First-principles data

GLLB-SC gives a 2D slab of Sc2SeTe2 (+2.4% in-plane uniaxial strain perpendicular to the shortest lattice vector, other dimensions fixed) a hole eff. mass (directional harmonic avg.) of 0.238 m_e. r2SCAN meta-GGA gives GeSi4C5 (P3m1) a hole eff. mass (directional harmonic avg.) of 0.547 m_e.